Calculated properties

r2SCAN predicts that In1 Ir1 O1 (P-4m2, tetragonal) has a mass density of 13.14 g cm⁻³, a decomposition energy (negative if stable) of 264 meV atom⁻¹, a cohesive energy Ec of 4.93 eV/atom and an electronic density of states at the Fermi level N(EF) of 0.33 per eV per atom.
r2SCAN gives Cs2 In1 K2 Li1 Sn3 (Cc, monoclinic) a mass density of 3.74 g cm⁻³, a decomposition energy (negative if stable) of 9 meV atom⁻¹ and a cohesive energy Ec of 2.22 eV/atom.
r²SCAN+U predicts that Al2 In1 O6 Ti1 (Pbcn, orthorhombic) has a mass density of 4.97 g cm⁻³ and a decomposition energy (negative if stable) of 84 meV atom⁻¹.
r2SCAN gives cubic Laves phase HoRh2 a mass density of 11.87 g cm⁻³, a decomposition energy (negative if stable) of -76 meV atom⁻¹ and an electronic density of states at the Fermi level N(EF) of 0.48 per eV per atom.
PBEsol gives MnNb15O11 (P4/mmm) a mass density of 7.58 g cm⁻³, a decomposition energy (negative if stable) of 73 meV atom⁻¹ and an electronic density of states at the Fermi level N(EF) of 0.44 per eV per atom.
r²SCAN+U gives O5 Sr3 V1 (Imma, orthorhombic) a mass density of 4.29 g cm⁻³ and a decomposition energy (negative if stable) of 94 meV atom⁻¹.
r2SCAN gives B1 O6 Sc1 Si1 Sr1 (P2_1/c, monoclinic) a mass density of 4.05 g cm⁻³, a decomposition energy (negative if stable) of 55 meV atom⁻¹ and a cohesive energy Ec of 6.57 eV/atom.
r²SCAN+rVV10 gives As2 Cr2 Sc1 (Pnma, orthorhombic) a mass density of 5.55 g cm⁻³, a decomposition energy (negative if stable) of 205 meV atom⁻¹, a cohesive energy Ec of 4.17 eV/atom and an electronic density of states at the Fermi level N(EF) of 0.03 per eV per atom.
r2SCAN predicts that Ba3 Rh1 Se5 (P4/mbm, tetragonal) has a mass density of 5.60 g cm⁻³, a decomposition energy (negative if stable) of 153 meV atom⁻¹, a cohesive energy Ec of 4.30 eV/atom and an electronic density of states at the Fermi level N(EF) of 0.19 per eV per atom.
r2SCAN predicts that CuZn9O10 (P1) has a mass density of 5.73 g cm⁻³, a decomposition energy (negative if stable) of 42 meV atom⁻¹ and a cohesive energy Ec of 3.79 eV/atom.
r2SCAN predicts that Ag3 Hf1 O5 Rh1 (Pc, monoclinic) has a mass density of 8.11 g cm⁻³, a decomposition energy (negative if stable) of 44 meV atom⁻¹ and a cohesive energy Ec of 4.90 eV/atom.
r²SCAN+rVV10 gives LaScC2 (Pm) a mass density of 4.91 g cm⁻³, a decomposition energy (negative if stable) of 107 meV atom⁻¹, a cohesive energy Ec of 6.33 eV/atom and an electronic density of states at the Fermi level N(EF) of 0.43 per eV per atom.
r2SCAN gives Be7 S4 Se10 Zn7 (Fdd2, orthorhombic) a mass density of 4.52 g cm⁻³, a decomposition energy (negative if stable) of 40 meV atom⁻¹ and a cohesive energy Ec of 3.58 eV/atom.
r²SCAN+U+rVV10 predicts that B6 Cl1 Co2 F2 N1 O12 (P3, trigonal) has a mass density of 3.09 g cm⁻³ and a decomposition energy (negative if stable) of 52 meV atom⁻¹.
r2SCAN gives Cr1 H4 V1 (P4/mmm, tetragonal) (nonmagnetic calculation) a mass density of 5.07 g cm⁻³, a cohesive energy Ec of 2.96 eV/atom and an electronic density of states at the Fermi level N(EF) of 0.457 per eV per atom.
r²SCAN+rVV10 gives Se1 Te2 V3 (Pmmn, orthorhombic) a mass density of 6.39 g cm⁻³, a decomposition energy (negative if stable) of 14 meV atom⁻¹ and a cohesive energy Ec of 4.52 eV/atom.
r²SCAN+rVV10 predicts that Al2 C3 Nb1 (R3m, rhombohedral) has a mass density of 4.23 g cm⁻³, a decomposition energy (negative if stable) of 483 meV atom⁻¹, a cohesive energy Ec of 6.10 eV/atom and an electronic density of states at the Fermi level N(EF) of 0.33 per eV per atom.
r2SCAN gives Hf1 La2 O5 (Pnma, orthorhombic) a mass density of 6.79 g cm⁻³, a decomposition energy (negative if stable) of 30 meV atom⁻¹ and a cohesive energy Ec of 7.32 eV/atom.
r2SCAN predicts that N4 Ti1 Zr2 (Fd-3m, cubic) has a mass density of 5.32 g cm⁻³ and a cohesive energy Ec of 6.66 eV/atom.
r²SCAN+rVV10 gives Mg1 P5 Pt1 Sc3 (R3m, rhombohedral) a mass density of 4.61 g cm⁻³, a decomposition energy (negative if stable) of 153 meV atom⁻¹, a cohesive energy Ec of 5.03 eV/atom and an electronic density of states at the Fermi level N(EF) of 0.21 per eV per atom.
r2SCAN predicts that Mn1 Zn1 (P4/mmm, tetragonal) (nonmagnetic calculation) has a mass density of 8.41 g cm⁻³, a cohesive energy Ec of 1.84 eV/atom and an electronic density of states at the Fermi level N(EF) of 1.613 per eV per atom.
PBEsol gives Cu1 Mg4 Mo6 N12 (P312, trigonal) a mass density of 6.60 g cm⁻³, a decomposition energy (negative if stable) of 103 meV atom⁻¹ and an electronic density of states at the Fermi level N(EF) of 0.21 per eV per atom.
r2SCAN gives CuRuO3 (R3c) a mass density of 6.91 g cm⁻³, a decomposition energy (negative if stable) of 130 meV atom⁻¹, a cohesive energy Ec of 4.64 eV/atom and an electronic density of states at the Fermi level N(EF) of 0.24 per eV per atom.
r2SCAN gives Sc4B3Bi (Cmme) a mass density of 5.14 g cm⁻³, a decomposition energy (negative if stable) of 60 meV atom⁻¹, a cohesive energy Ec of 5.32 eV/atom and an electronic density of states at the Fermi level N(EF) of 0.43 per eV per atom.